Simulation summary

ωB97M-V//ωB97X-D3(BJ) predicts that gaseous SbCl3(PH3) (name: trichloro(phosphine)antimony) has a Sb 5p character of the excess-electron orbital in the fragmented anion of 76 %, a Cl 3p character of the excess-electron orbital in the fragmented anion of 21 % and a r_rms of the excess-electron orbital (fragmented anion) of 2.0 Å.